{"formula": "bare Cu(111) slab", "case": "Br atom (bonded to 3 Cu of the surface) of reacted SiH2Br2 (split into BrH2Si (on Cu) and Br (on Cu)), surface concentration Γ = 1.14 nm⁻²", "xc": "PBEsol ΔSCF on r2SCAN+rVV10 geometries", "remark": "its lab check passed, but had no case like this; other products may be lower", "core-level Br 3d5/2 binding energy (from the Fermi level, calibrated to one measured line) [eV]": 68.79}
{"formula": "4H-SiC", "case": "substitutional chlorine on the carbon site next to substitutional vanadium on the silicon site, on h-site C and h-site Si, spin moment 2 μB for charge 0 and 3 μB for charge -1, metastable state at charge 0", "xc": "HISS + one-dimensional multiphonon theory with HSE06 coupling", "remark": "the spin is unsure; depends on the cell's size; from an extrapolated curve; such values missed their lab check badly, and real capture can be far faster", "direct multiphonon capture cross-section at 300 K (electron capture at charge 0) [cm²]": 3e-14}
{"formula": "saturated GaN(101̄0) with one Ga–NH₂ bond per topmost Ga and one N–H bond per topmost N", "case": "band of the rock of NH2 bonded to Ga (2 modes per cell) at the reacting site before the step N-H* + SiMe3(NMe2) → N-SiMe3* + HNMe2, cell area 1.0 nm²", "xc": "r2SCAN+rVV10", "harmonic wavenumber (intensity-weighted mean) [cm-1]": 849, "harmonic wavenumber with D in place of H [cm-1]": 624}
{"formula": "amorphous Ga-Zn mixed oxide with a molar Ga-to-Zn ratio of 1:1", "case": "O atom (bonded to 2 Ga and 1 Zn; 3.29 Å from the defect) at an O vacancy with one H 2.2 Å away (charge -1; as H on metal; the missing O was bonded to 1 Ga and 3 Zn; the metals nearest to the vacant site are Ga at 1.5 Å, Zn at 1.7 Å, Zn at 1.8 Å, Zn at 2.0 Å and Ga at 3.3 Å)", "xc": "r2SCAN", "remark": "not checked against measurements; a learned potential made the glass; metals trap two of the electrons; without the cell's charged background, about 0.2 eV higher per unit of positive charge; with the core hole its sign may differ", "initial-state O 1s binding-energy shift (relative to its element's mean in the defect-free film) [eV]": 0.10, "initial-state O 1s binding-energy shift (relative to the same atom without the defect) [eV]": -0.20}